Simulation summary

According to RPBE, Al diffusion along the Σ19 (116)[1-10] symmetric tilt grain boundary in bcc Mo (remark: the same calculation in r2SCAN missed its lab check) has an activation energy for diffusion along [1-10] (including any defect formation energy) of 1.39 eV.
At the RPBE level, Mn transport along the coincidence interface of Cu(111) with TaN(0001) of WC type, Ta-terminated (coincidence-site match of 4:3 surface cells, θ = 30°, TaN strain -0.6%, -0.6%) (remark: the same calculation in r2SCAN missed its lab check; an idealized interface) shows an activation energy for diffusion along [-101] (including any defect formation energy) of 1.04 eV, an activation energy for diffusion along [1-21] (including any defect formation energy) of 1.04 eV, an activation energy difference relative to bulk diffusion, along the easiest direction of -0.61 eV and a minimum Q_gb plus segregation energy, relative to lattice diffusion of -0.74 eV.
According to RPBE, Si diffusion along the Σ13 (510)[001] STGB in bcc W (remark: the same calculation in r2SCAN missed its lab check) has an activation energy for diffusion along [001] (including any defect formation energy) of 3.35 eV.
According to RPBE, diffusive transport of tantalum along the Rh(111)/TiN(111) coincidence interface (TiN terminated by N) (coincidence-site match of 16:13 surface cells, θ = 13.9°, TiN strain -0.4%, -0.4%) (remark: the same calculation in r2SCAN missed its lab check; an idealized interface) has an activation energy for diffusion along [-101] (including any defect formation energy) of 2.49 eV, an activation energy for diffusion along [1-21] (including any defect formation energy) of 2.49 eV, an activation energy difference relative to bulk diffusion, along the easiest direction of -0.96 eV and a minimum Q_gb plus segregation energy, relative to lattice diffusion of -1.89 eV.
At the RPBE level, Ga diffusion along the Σ11 (113)[1-10] symmetric tilt grain boundary in fcc Ir (remark: the same calculation in r2SCAN missed its lab check) shows an activation energy for diffusion along [1-10] (including any defect formation energy) of 2.45 eV, an activation energy for diffusion along [33-2] (including any defect formation energy) of 3.50 eV, an activation energy difference relative to bulk diffusion, along the easiest direction of -1.28 eV and a minimum Q_gb plus segregation energy, relative to lattice diffusion of -1.60 eV.
According to r2SCAN, diffusive transport of fluorine along the Ir(111)/TiN(111) coincidence interface (TiN terminated by N) (coincidence-site match of 16:13 surface cells, θ = 13.9°, TiN strain 0.8%, 0.8%) (remark: this method missed its lab check; an idealized interface) has an activation energy for diffusion along [-101] (including any defect formation energy) of 1.76 eV, an activation energy for diffusion along [1-21] (including any defect formation energy) of 1.76 eV, an activation energy difference relative to bulk diffusion, along the easiest direction of -1.18 eV and a minimum Q_gb plus segregation energy, relative to lattice diffusion of -4.55 eV.
According to r2SCAN, interphase-boundary diffusion of Mo along coincidence-matched Cu(111)/β-Si3N4(0001) (coincidence-site match of 9:1 surface cells, θ = 0°, Si3N4 strain -0.3%, -0.3%) (remark: this method missed its lab check; an idealized interface) has an activation energy for diffusion along [-101] (including any defect formation energy) of 1.63 eV, an activation energy for diffusion along [1-21] (including any defect formation energy) of 1.63 eV, an activation energy difference relative to bulk diffusion, along the easiest direction of -0.34 eV and a minimum Q_gb plus segregation energy, relative to lattice diffusion of -0.97 eV.
At the r2SCAN level, Cl diffusion along the coincidence interface of Cu(111) with bcc Ta(110) (matched at 14:10 surface cells, rotated by 10.2°, Ta strained by 3.1% and -2.7%) (remark: this method missed its lab check; an idealized interface) shows an activation energy for diffusion along [-101] (including any defect formation energy) of 2.20 eV, an activation energy for diffusion along [1-21] (including any defect formation energy) of 2.20 eV, an activation energy difference relative to bulk diffusion, along the easiest direction of 0.76 eV and a minimum Q_gb plus segregation energy, relative to lattice diffusion of -0.67 eV.
At the r2SCAN level, Ga diffusion along the Σ11 (113)[1-10] symmetric tilt grain boundary in fcc Rh (remark: this method missed its lab check) shows an activation energy for diffusion along [1-10] (including any defect formation energy) of 2.34 eV, an activation energy for diffusion along [33-2] (including any defect formation energy) of 3.07 eV, an activation energy difference relative to bulk diffusion, along the easiest direction of -1.03 eV and a minimum Q_gb plus segregation energy, relative to lattice diffusion of -1.20 eV.
According to r2SCAN, F diffusion within the Σ5 symmetric tilt grain boundary with (310) boundary plane and [001] tilt axis in fcc Cu (remark: this method missed its lab check) has an activation energy for diffusion along [001] (including any defect formation energy) of 0.54 eV, an activation energy for diffusion along [1-30] (including any defect formation energy) of 1.02 eV, an activation energy difference relative to bulk diffusion, along the easiest direction of -0.57 eV and a minimum Q_gb plus segregation energy, relative to lattice diffusion of -1.67 eV.
At the PBEsol level, Ir self-diffusion along the coincidence interface of Ir(111) with Ta-terminated WC-type TaN(0001) (coincidence-site match of 16:13 surface cells, θ = 13.9°, TaN strain 2.7%, 2.7%) (remark: the same calculation in r2SCAN missed its lab check; an idealized interface) shows an activation energy for diffusion along [-101] (including any defect formation energy) of 3.31 eV, an activation energy for diffusion along [1-21] (including any defect formation energy) of 3.31 eV and an activation energy difference relative to bulk diffusion, along the easiest direction of -1.39 eV.
At the r2SCAN level, H transport along the coincidence interface of Cu(111) with α-Al2O3(0001), Al-terminated (coincidence-site match of 13:4 surface cells, θ = 13.9°, Al2O3 strain -4.2%, -4.2%) (remark: this method missed its lab check; an idealized interface; the cell's two interfaces act on each other across the thin layer) shows an activation energy for diffusion along [-101] (including any defect formation energy) of 0.39 eV, an activation energy for diffusion along [1-21] (including any defect formation energy) of 0.39 eV, an activation energy difference relative to bulk diffusion, along the easiest direction of 0.03 eV and a minimum Q_gb plus segregation energy, relative to lattice diffusion of -0.46 eV.